DFT (r2SCAN) gives CaLaGa2 (Amm2, no. 38) a heat of formation of -0.62 eV atom⁻¹.
DFT (r2SCAN) gives NaEuTl2 (Fm-3m) a heat of formation of -0.36 eV atom⁻¹.
DFT (r2SCAN) predicts that Ca2Pd4Ge3 (Cmce, no. 64) has a heat of formation of -0.71 eV atom⁻¹.
r2SCAN+U predicts that Sr2SmCu2NbO8 (I4/mcm) has a heat of formation of -2.68 eV atom⁻¹.
DFT (r2SCAN) gives BaPtAu11 (C2/m, no. 12) a heat of formation of -0.23 eV atom⁻¹.
DFT (r2SCAN) predicts that AgBi2InS5 (Cmc21, no. 36) has a heat of formation of -0.45 eV atom⁻¹.
DFT (r2SCAN) gives SrV4S7 (P21/c, no. 14) a heat of formation of -1.40 eV atom⁻¹.
DFT (r2SCAN) gives Li3Ir2Ga3 (R3m, no. 160) a heat of formation of -0.53 eV atom⁻¹.
r2SCAN+rVV10 gives Cs2RbInBi2 (Ibam) a heat of formation of -0.54 eV atom⁻¹.
DFT (r2SCAN) gives ZrTi2Zn (P4/mmm, no. 123) a heat of formation of -0.10 eV atom⁻¹.
DFT (r2SCAN) predicts that ScRhZnGa (F-43m, no. 216) has a heat of formation of -0.68 eV atom⁻¹.
r2SCAN+rVV10 predicts that Cs2SbH (Pnma, no. 62) has a heat of formation of -0.46 eV atom⁻¹.
r2SCAN+U predicts that La2NiInO6 (P21/c) has a heat of formation of -2.63 eV atom⁻¹.
DFT (r2SCAN) predicts that Sc2W2C3 (C2/m, no. 12) has a heat of formation of -0.51 eV atom⁻¹.
r2SCAN+rVV10 predicts that CaAgPuCl6 (P-31c, no. 163) has a heat of formation of -2.14 eV atom⁻¹.
r2SCAN+U gives Li5WBr8 (Cmmm, no. 65) a heat of formation of -1.43 eV atom⁻¹.